First-principles data

Q: What does HSE06+D3(BJ) give for K3BiO3 in P213, no. 198 (ε_biax = -2.25% in the (111) plane)?
A: The calculated min. direct gap is 4.480 eV.

Task: estimate the DFT-PBE result for Ti2AlC MAX phase in P63/mmc (at 9 GPa).
Answer: density of states within about 0.2 eV of the Fermi energy 0.345 states/eV per atom

Task: estimate the DFT (LDA) result for HgMnSeTe in P3m1, no. 156 (remark: without LO-TO splitting).
Answer: highest-frequency Γ mode without LO–TO splitting 208 cm⁻¹

Task: estimate the DFT (LDA) result for α-disodium disulfide.
Answer: orientationally averaged effective hole mass (harmonic average) 1.019 m_0

Q: What does GLLB-SC give for Zn2Sn2P3As in C2, no. 5 (+2% biaxial (010) strain at constant perpendicular cell length)?
A: The orientationally averaged effective hole mass (harmonic average) is 0.156 m_0.

Q: What does PET-OMat-S (machine-learned potential) give for Nb3Cr3Ga2 in Pmm2?
A: The softest optical mode frequency at q = 0 (negative if unstable) is 111.1 cm⁻¹.

Q: What does DFT-PBEsol give for ordered Sn0.125Ge0.625Si0.25 in P3m1, no. 156 (-1% [0001] uniaxial strain)?
A: The density of states within about 0.2 eV of the Fermi energy is 0.094 states/eV per atom.

Q: What does PBE+D3(BJ) give for WPtS2Te2 in P-6m2, no. 187?
A: The theoretical density is 9.204 g/cc, the mean nearest-neighbour distance is 2.582 Å, the a is 3.483 Å, the lattice parameter c is 11.99 Å and the average nearest-neighbor distance at the 6-coordinate Pt site is 2.442 Å.